Within DFT-r2SCAN, Ti2MoHg (space group Fm-3m) is found to have a crystal density of 9.69 g/cc, an energy above the convex hull of competing phases of 130 meV atom⁻¹, a cohesive energy of 3.92 eV atom⁻¹ and a DOS(E_F) of 0.82 per eV per atom.

Within r²SCAN+rVV10, W2B (space group I4/mcm) is found to have a crystal density of 17.19 g/cc, an energy above the convex hull of competing phases of -14 meV atom⁻¹, a cohesive energy of 7.97 eV atom⁻¹ and a DOS(E_F) of 0.54 per eV per atom. As measured, W2B (I4/mcm) has a density of 17.09 g/cm³.

Within r²SCAN+rVV10, Ag3AsS4 (silver tetrathioarsenate) (space group Pmn21) is found to have a crystal density of 5.01 g/cc, an energy above the convex hull of competing phases of 11 meV atom⁻¹ and a cohesive energy of 3.23 eV atom⁻¹.

V32C15N (space group C2) (nonmagnetic calculation) was studied in DFT-r2SCAN, where its crystal density equals 5.87 g/cc, its cohesive energy equals 6.19 eV atom⁻¹ and its DOS(E_F) equals 0.40 per eV per atom.

cubic Laves phase SrPd2 was studied in DFT-r2SCAN, where its crystal density equals 8.22 g/cc, its energy above the convex hull of competing phases equals -63 meV atom⁻¹, its cohesive energy equals 3.99 eV atom⁻¹ and its DOS(E_F) equals 0.33 per eV per atom. In experiments on it, the density is 8.474 g/cm³ (Cu2Mg type (C15)).

NbIn (space group P4/mmm) was studied in r²SCAN+rVV10, where its crystal density equals 8.96 g/cc, its cohesive energy equals 4.75 eV atom⁻¹ and its DOS(E_F) equals 0.595 per eV per atom.

Mo3Ni3C (space group Fd-3m) was studied in revTPSS, where its crystal density equals 9.62 g/cc and its DOS(E_F) equals 1.23 per eV per atom.

PaGe3 (space group Pm-3m) was studied in r²SCAN+rVV10, where its crystal density equals 9.79 g/cc, its energy above the convex hull of competing phases equals -65 meV atom⁻¹, its cohesive energy equals 5.20 eV atom⁻¹ and its DOS(E_F) equals 0.63 per eV per atom.

Within DFT-r2SCAN, ScZr4N4 (space group I4/m) is found to have a crystal density of 6.41 g/cc, an energy above the convex hull of competing phases of 45 meV atom⁻¹, a cohesive energy of 6.89 eV atom⁻¹ and a DOS(E_F) of 0.37 per eV per atom.

Within r²SCAN+rVV10, FeCH3PO3·H2O (space group P21) is found to have a crystal density of 2.41 g/cc, an energy above the convex hull of competing phases of 44 meV atom⁻¹ and a cohesive energy of 4.44 eV atom⁻¹.

Within DFT-r2SCAN, CdZn4Se4S (space group Imm2) is found to have a crystal density of 5.17 g/cc, an energy above the convex hull of competing phases of 13 meV atom⁻¹ and a cohesive energy of 2.85 eV atom⁻¹.

Within DFT-r2SCAN, Ca3Ga3Al (space group C2/m) is found to have a crystal density of 3.49 g/cc, an energy above the convex hull of competing phases of 4 meV atom⁻¹, a cohesive energy of 3.14 eV atom⁻¹ and a DOS(E_F) of 0.50 per eV per atom.

Within r²SCAN+rVV10, AgHg2GaSe4 (space group I-4) is found to have a crystal density of 6.96 g/cc, an energy above the convex hull of competing phases of 19 meV atom⁻¹ and a cohesive energy of 2.68 eV atom⁻¹.

Within r²SCAN+rVV10, NaZnSb (space group P63/mmc) is found to have a crystal density of 4.62 g/cc, an energy above the convex hull of competing phases of 17 meV atom⁻¹ and a cohesive energy of 2.25 eV atom⁻¹.

Sc4GeS3 (space group I4/mmm) was studied in DFT-r2SCAN, where its crystal density equals 3.90 g/cc, its energy above the convex hull of competing phases equals -6 meV atom⁻¹, its cohesive energy equals 5.46 eV atom⁻¹ and its DOS(E_F) equals 0.37 per eV per atom.

Pr2Co15Al2 (space group R-3m) was studied in DFT-r2SCAN, where its crystal density equals 8.02 g/cc, its energy above the convex hull of competing phases equals 61 meV atom⁻¹ and its DOS(E_F) equals 0.67 per eV per atom.

Within r²SCAN+rVV10, ordered Mg0.75Zn0.25S (space group Pmn21) is found to have a crystal density of 2.55 g/cc, an energy above the convex hull of competing phases of 48 meV atom⁻¹ and a cohesive energy of 3.90 eV atom⁻¹.

Within DFT-HSE06, Y16C7NS8 (space group P-1) is found to have a crystal density of 4.94 g/cc and an energy above the convex hull of competing phases of -5 meV atom⁻¹.

LuY7Pd40Sn8 (space group I4/mmm) (nonmagnetic calculation) was studied in DFT-r2SCAN, where its crystal density equals 9.93 g/cc, its cohesive energy equals 4.70 eV atom⁻¹ and its DOS(E_F) equals 0.16 per eV per atom.

Within DFT-r2SCAN, MgNb2O6 (magnesium metaniobate) (space group C2/m) is found to have a crystal density of 4.56 g/cc, an energy above the convex hull of competing phases of 73 meV atom⁻¹ and a cohesive energy of 6.43 eV atom⁻¹. When MgNb2O6 (columbite, Pbcn) is measured, the density is 5.04 g/cm³.

Within DFT-r2SCAN, PtVO4 (space group Cmmm) is found to have a crystal density of 8.30 g/cc, an energy above the convex hull of competing phases of 41 meV atom⁻¹ and a cohesive energy of 5.27 eV atom⁻¹.

Within DFT-r2SCAN, Ca2Al3Si (space group R-3m) is found to have a crystal density of 2.60 g/cc, an energy above the convex hull of competing phases of 33 meV atom⁻¹, a cohesive energy of 3.64 eV atom⁻¹ and a DOS(E_F) of 0.38 per eV per atom.

Within DFT-r2SCAN, BaSi2 (barium silicide) (space group P6/mmm) is found to have a crystal density of 4.25 g/cc, an energy above the convex hull of competing phases of 63 meV atom⁻¹, a cohesive energy of 4.18 eV atom⁻¹ and a DOS(E_F) of 0.62 per eV per atom. When BaSi2 (orthorhombic BaSi2 type, Pnma) is measured, the density is 3.68 g/cm³.

Within DFT-r2SCAN, ZrSb (space group Fm-3m) is found to have a crystal density of 7.09 g/cc, a cohesive energy of 4.80 eV atom⁻¹ and a DOS(E_F) of 0.657 per eV per atom.